Calculations on an O atom (bonded to 2 In and 1 Ga; 2.78 Å from the defect) at an O vacancy holding one H (charge -1; as H on metal; the missing O was bonded to 2 Ga and 1 Zn; nearest metals Zn at 1.7 Å, Ga at 1.7 Å, Ga at 2.9 Å, Ga at 3.5 Å and In at 3.8 Å) in amorphous InGaZnO4 of low density (4.75 g/cm³) with r²SCAN (remark: not checked against measurements; a learned potential made the glass; metals trap two of the electrons, and in HSE06 such forms are almost never as stable as charge +1; without the cell's charged background, about 0.2 eV higher per unit of positive charge; with the core hole its sign may differ) yield a ΔE$_{B}$(O 1s, initial state) with respect to the pristine-film O average of 0.01 eV and an initial-state ΔBE(O 1s) vs. the same atom without the defect of -0.13 eV.

Calculations on carbon replacing aluminum paired with a vacant oxygen site in α-alumina (charge 0, spin 1/2, about C1 symmetry, nucleus: Al with 5 O at 1.85 to 2.00 Å and 1 C at 2.23 Å, 2.23 Å from the atom with the most spin) with r2SCAN on HSE06 geometries (remark: this charge is never the stable one; the sign means little, as η is near 1) yield an e²qQ/h of ²⁷Al of -3.86 MHz.

With rev-vdW-DF2, we obtain for the reaction Al(dmap)Cl2* → AlCl2* + dmap* on Al/Ni-terminated NiAl(110) (dmap: 1-dimethylamino-2-propoxide) (remark: this method missed its lab check; an adsorbate has partly split; DFT didn't follow the whole path) an activation energy from the adsorbed reactant of 1.25 eV.

Calculations on a Zn atom (bonded to 4 O; 3.75 Å from the defect) at an O vacancy (charge 0; the missing O was bonded to 1 In and 3 Zn; nearest metals In at 1.7 Å, Zn at 1.7 Å, Zn at 1.7 Å, Zn at 2.6 Å and Zn at 3.3 Å) in amorphous In-Zn-O with In:Zn = 1:1 with r²SCAN (remark: such values missed their lab check; a learned potential made the glass) yield a ⁶⁷Zn quadrupole coupling C_Q (eQV_zz/h) of -18.8 MHz and an asymmetry parameter η of the electric field gradient tensor of 0.64.

With r²SCAN, we obtain for a native aluminum interstitial in Al$_{3}$Li [Pm$\bar{3}$m] (displacing one Li atom from its lattice site) a point-defect relaxation volume from a 216-site supercell calculation of 16.6 Å^3, a minimum interatomic distance between the defect atom and Li of 2.83 Å and a Bader charge on the Al point-defect atom of 0.14 e.

With r²SCAN, we obtain for tantalum replacing silicon in zinc-blende SiGe (ordered-alloy cell, N↑ − N↓ equivalent to 1 μB with defect charge 0 and 2 μB with defect charge -1) (remark: such energies were too low in their lab check) an E$_{em}$ for electron capture at q = 0 (vertical, if radiative) of 0.34 eV, a vertical photoionisation energy for electron release from charge state -1 of 0.40 eV, a vertical transition energy for radiative hole capture, initial charge state -1 of 0.38 eV and a Franck-Condon photoionization energy for hole release from charge 0 of 0.43 eV.

Calculations on an ordered monolayer of the carboxylic acid C12H22O2 (R-COOH → RCOO* + H*, R = undec-10-enyl, H* on a surface anion) on bare monoclinic HfO2(-111) (4.58 molecules per nm², 2 per cell) with r2SCAN+rVV10 on rev-vdW-DF2 geometries (remark: not checked against measurements) yield a reaction energy per molecule relative to the uncoated surface and gas-phase molecules (negative = favorable) of -3.07 eV.

With r2SCAN+rVV10, we obtain for the reaction O-H* + MoO2Cl2 → O-MoOCl2(OH)* on a-Ta$_{2}$O$_{5}$ with an OH site density of 4.7 sites/nm² (1.27 nm² surface unit cell) (remark: not checked against measurements; one patch of a glass that a learned potential made; other bonds change too; the slab has a lower form) a ΔE, separated reactants → adsorbed products, annealed surface of -1.82 eV.

Calculations on Tl-doped SiGe (F-43m, 7.3×10²⁰ cm⁻³, 3.12% of Si sites substituted) (atomically ordered alloy, neutral dopants on a regular lattice, r2SCAN cell of the dopant-free crystal, SOC off) with TASK on r2SCAN geometries (remark: the same calculation in HSE06 missed its lab check) yield a m*$_{opt}$ (holes) of 0.306 mₑ and an unscreened plasma energy ħω_p of 1.82 eV.

Calculations on the symmetric Σ33 [1$\bar{1}$0] (441) tilt GB of fcc-Al with RPBE (remark: the same calculation in r2SCAN missed its lab check) yield a GB energy of 0.451 J/m^2.

Calculations on the cell's unreacted O-H bonds (5, held in place) around the step Hf-O-H* + SiH3(NiPr2) → Hf-O-SiH3* + HNiPr2 (earlier: HfCl4 binds at O-H and loses Cl as HCl, then H2O replaces the grafted group's Cl with OH, releasing HCl (three times)) on α-cristobalite SiO$_{2}$(101) surface with 4.9 single silanol groups per nm² (1.6 nm² supercell) with PBEsol Born charges (remark: not checked against measurements; rough, from few k-points) yield a summed IR stretch intensity (before the step, E ⊥ surface) of 258 km/mol.

With r2SCAN+rVV10//rev-vdW-DF2, we obtain for MoF$_{6}$* + H* → MoF$_{5}$* + HF* on the Mo/N-terminated β-Mo$_{2}$N(001) surface (remark: this method puts whole depositions too far uphill; may include the slab's own magnetism) a ΔE$_{r}$ (each adsorbed species calculated separately) of -0.76 eV.

Calculations on Ru(EtCp)2 adsorbed on W(110), with half a layer of O in threefold hollows (2×1) (molecularly adsorbed at 0.88 per nm²) with r2SCAN+rVV10 yield a substrate deformation energy E$_{def}$,sub of 0.03 eV, a molecular deformation energy on adsorption of 0.08 eV, an interaction energy between the deformed adsorbate and the deformed surface of -1.12 eV and a ΔE$_{c}$,nl on adsorption (nonlocal dispersion term) of -0.81 eV.

With HSE06 on r2SCAN+rVV10 geometries, we obtain for antipolar orthorhombic Pbca ZrO$_{2}$ with a germanium cation fraction of 6.25% (epitaxial constraint: polar phase (111), biaxial strain -3%, orientation of lowest energy for this phase, 1 SQS, Zr$_{30}$Ge$_{2}$O$_{64}$) (remark: not checked against measurements) a theoretical band gap (counting any defect levels) of 5.09 eV.

With rev-vdW-DF2, we obtain for the reaction cyclo[C(CC)CHCHC(CH2)CHCH]* → cyclo[C(CC)CHCHC(CH)CHCH]* + H* on Ru(0001) a carbon-hydrogen distance in the activated complex (bond being broken) of 1.64 Å, an absolute value of the transition-state imaginary frequency, frozen slab of 844 cm^-1, a net atomic Bader charges summed over the adsorbate in the transition state of -1.32 e and a zero-point energy contribution to the forward activation barrier of -0.14 eV.

With RPBE, we obtain for atomic S adsorbed on bare CoSi2(111), ending in a Si-Co-Si trilayer (coverage 0.91 per nm²) (remark: not checked against measurements; a bond of the surface opens) an adsorption energy E$_{ads}$ (negative = exothermic) of -4.16 eV.